Calculated properties

AgCa4Pt (C2/c, monoclinic), biaxial ε∥ = +1.6%, (001) plane by r2SCAN -> longest distance from Pt to its first shell of neighbours 3.358 Å, strain normal to the (001) plane -0.998 %
Pt3S2Se3Te (Cm, monoclinic), biaxial ε∥ = -4.5%, (010) plane by PBEsol -> longest distance from Pt to its first shell of neighbours 2.610 Å, strain normal to the (010) plane 2.477 %
CuF4Pt (Immm, orthorhombic), ε_[100] = +1.5%, uniaxial by r2SCAN -> longest distance from Pt to its first shell of neighbours 1.988 Å, mean transverse strain -0.320 %
Ag7Pt3 (C2/m, monoclinic), biaxial ε∥ = +1.5%, (001) plane by r2SCAN -> longest distance from Pt to its first shell of neighbours 2.933 Å, strain normal to the (001) plane -1.631 %
PtSe3SnTe3Zr (Cm, monoclinic), biaxial ε∥ = +1.6%, (100) plane by r2SCAN+D3(BJ) -> longest distance from Pt to its first shell of neighbours 2.683 Å, strain normal to the (100) plane -2.029 %
Ge4NiPt3Zr4 (Pm, monoclinic), ε_[010] = +3%, uniaxial by r2SCAN -> longest distance from Pt to its first shell of neighbours 3.160 Å, mean transverse strain -0.902 %
Nb5NiPtTi (Pmm2, orthorhombic), biaxial ε∥ = -0.75%, (100) plane by r2SCAN -> longest distance from Pt to its first shell of neighbours 2.878 Å, strain normal to the (100) plane 0.455 %
Fe4PtPdNi2 (Cmmm), at 2.5 GPa by PBEsol -> longest distance from Pt to its first shell of neighbours 2.605 Å, change in volume -1.125 %
FeMnNiPt (Pmmm, orthorhombic), P = 4.5 GPa by PBEsol -> longest distance from Pt to its first shell of neighbours 2.584 Å, change in volume -2.064 %
PbPt6Ta (Amm2, orthorhombic), biaxial ε∥ = -0.5%, (100) plane by r2SCAN -> longest distance from Pt to its first shell of neighbours 3.081 Å, strain normal to the (100) plane 0.587 %
PtPdGe2 (Pmn21), -0.75% biaxial strain in the (001) plane by r2SCAN -> longest distance from Pt to its first shell of neighbours 3.011 Å, strain normal to the (001) plane 0.799 %
InPd2Pt3 (Fddd, orthorhombic), biaxial ε∥ = -3%, (001) plane by r2SCAN -> longest distance from Pt to its first shell of neighbours 2.945 Å, strain normal to the (001) plane 4.334 %
PtSiZr (Pnma, orthorhombic), ε_[001] = +1%, uniaxial by r2SCAN -> longest distance from Pt to its first shell of neighbours 2.555 Å, mean transverse strain -0.280 %
Fe3Pt2PdNi6 (Pmm2), at 2.5 GPa by PBEsol -> longest distance from Pt to its first shell of neighbours 2.662 Å, change in volume -1.070 %
Co2Ni3Pt5 (C2/m, monoclinic), biaxial ε∥ = +1.6%, (001) plane by PBEsol -> longest distance from Pt to its first shell of neighbours 2.682 Å, strain normal to the (001) plane -1.397 %
Pt5Cu7 (Cm), -3% biaxial strain in the (001) plane by r2SCAN -> longest distance from Pt to its first shell of neighbours 2.813 Å, strain normal to the (001) plane 4.317 %
Pt5Zn3 (Cmmm, orthorhombic), ε_[001] = +1%, uniaxial by r2SCAN -> longest distance from Pt to its first shell of neighbours 2.840 Å, mean transverse strain -0.391 %
C10H8Cl2F2N2Pt (P-1, triclinic), P = 1.5 GPa by r2SCAN+D3(BJ) -> longest distance from Pt to its first shell of neighbours 2.003 Å, change in volume -8.587 %
Mn3Pt7 (C2/m, monoclinic), ε_[010] = -2%, uniaxial by r2SCAN -> longest distance from Pt to its first shell of neighbours 2.839 Å, mean transverse strain 0.819 %
PtTaF6 (C2/m), -1.2% biaxial strain in the (100) plane by r2SCAN+rVV10 -> longest distance from Pt to its first shell of neighbours 2.164 Å
Fe5NiPdPt (Amm2, orthorhombic) by PBEsol -> longest distance from Pt to its first shell of neighbours 2.610 Å
Mn5Pt (Cmmm) by PBEsol -> longest distance from Pt to its first shell of neighbours 2.591 Å
Pt3V2 (Immm, orthorhombic), biaxial ε∥ = +1.5%, (100) plane by r2SCAN -> longest distance from Pt to its first shell of neighbours 2.830 Å, strain normal to the (100) plane -0.757 %
NiPt (Pmmn, orthorhombic), ε_[001] = -2%, uniaxial by PBEsol -> longest distance from Pt to its first shell of neighbours 2.723 Å, mean transverse strain 0.724 %